Simulation summary

Compound	System	Theory	Remark	Energy of the transition state relative to the gas-phase reactant [eV]
(CH3)3CNH2* → CH3C(CH2)(CH3)NH2* + H* on Mo(110) precovered with 2.7 CH2CHCH2/nm²	cell cross-section 1.12 nm^2	rev-vdW-DF2	this method missed its lab check on clean surfaces' barriers; any barrier to entering the layer is left out	-0.27
step Rh(acac)(CO)2* → Rh(CH3C(O)CHC(CH2)O)(CO)2* + H* on the (211) surface of rhodium precovered with 7.9 O atoms per square nanometre	1.78 nm² cell, acac: acetylacetonate	RPBE//rev-vdW-DF2	the layer rearranges into a higher form than its reference, and a lower one may exist	2.04